Computed values

## W2B (tungsten hemiboride) (I4/mcm)
DFT-r2SCAN results
formation energy: -0.27 eV per atom
expt.: formation enthalpy -65.3 kJ/mol (tetragonal C16 CuAl2-type, 298 K)

## zinc-blende ZnO
r²SCAN+rVV10 results
formation energy: -1.66 eV per atom
expt.: ZnO (wurtzite, P63mc): formation enthalpy -350 kJ/mol (300 K)

## SiY2 (Cmcm)
DFT-r2SCAN results
formation energy: -0.62 eV per atom

## Cr4Al (I4/m)
DFT-r2SCAN results
formation energy: -0.11 eV per atom

## BPt2 (P6_3/mmc)
DFT-r2SCAN results
formation energy: -0.19 eV per atom

## Rh2SiY (P6_3/mmc)
DFT-r2SCAN results
formation energy: -1.08 eV per atom

## alpha-chromic oxide
DFT-r2SCAN results
formation energy: -2.45 eV per atom
expt.: formation enthalpy -272.4 kcal/mol (eskolaite, 298 K)

## La3AlO6 (Cmc21)
DFT-r2SCAN results
formation energy: -3.63 eV per atom

## ordered Sn0.8Ge0.2Te0.8Se0.2 (R3m)
r²SCAN+rVV10 results
formation energy: -0.25 eV per atom

## Cd8LiPd4 (I4/mmm)
DFT-r2SCAN results
formation energy: -0.34 eV per atom

## rock-salt thorium nitride
DFT-r2SCAN results
formation energy: -1.73 eV per atom
expt.: formation enthalpy -391.2 kJ/mol (298 K)

## ScTe4 (P4/mcc)
r²SCAN+rVV10 results
formation energy: -0.65 eV per atom

## AlTaO4 (aluminium tantalate) (C2/m)
DFT-r2SCAN results
formation energy: -3.20 eV per atom

## Bi2OSr4 (I4mm)
r²SCAN+rVV10 results
formation energy: -1.74 eV per atom

## ZnAs (zinc monoarsenide) (Pbca)
DFT-r2SCAN results
formation energy: -0.20 eV per atom

## N5Zr6 (C2/m)
DFT-r2SCAN results
formation energy: -1.80 eV per atom

## AlCDyO (P6_3mc)
DFT-r2SCAN results
formation energy: -1.86 eV per atom

## In4Ni2Sc3 (P-6)
DFT-r2SCAN results
formation energy: -0.54 eV per atom

## Ge3Hf3Ta2 (P6_3/mcm)
r²SCAN+rVV10 results
formation energy: -0.69 eV per atom

## UZnAs2 (P4/nmm)
DFT-r2SCAN results
formation energy: -0.56 eV per atom

## Al2N3Ti5 (R-3m)
DFT-r2SCAN results
formation energy: -1.42 eV per atom

## Pt6Cu5Ge (Cmmm)
DFT-r2SCAN results
formation energy: -0.25 eV per atom

## AlGa6La2 (P-3m1)
DFT-r2SCAN results
formation energy: -0.58 eV per atom

## Ca2Pb3O8 (R-3m)
DFT-r2SCAN results
formation energy: -1.71 eV per atom

## chalcopyrite MgP2Sn
DFT-r2SCAN results
formation energy: -0.41 eV per atom

## Ga2LaMg6 (P4/mmm)
DFT-r2SCAN results
formation energy: -0.29 eV per atom

## F4LaTl (P4/mmm)
DFT-r2SCAN results
formation energy: -3.59 eV per atom

## Ga2OTi6 (Fm-3m)
DFT-r2SCAN results
formation energy: -0.95 eV per atom

## Hf2N (dihafnium nitride) (P4_2/mnm)
DFT-r2SCAN results
formation energy: -1.37 eV per atom

## AlAsSeZn (R3m)
DFT-r2SCAN results
formation energy: -0.74 eV per atom

## HfK2O3 (P6_3/mcm)
DFT-r2SCAN results
formation energy: -2.75 eV per atom

## CdCuGaS3 (Cm)
DFT-r2SCAN results
formation energy: -0.72 eV per atom